HSE06 on r²SCAN geometries predicts that an O atom (bonded to 1 In and 2 Zn at 1.87 to 2.09 Å) in InGaZnO4 (amorphous, quench rate = 3 K/ps) (defect-free, quenched sample 5) (remark: such values missed their lab check; a learned potential made the glass) has a ¹⁷O quadrupolar coupling constant C_Q of 5.07 MHz.